Within optPBE-vdW, La2NAs in P4/nmm is found to have a density of states within about 0.2 eV of the Fermi level of 0.112 states/eV per atom.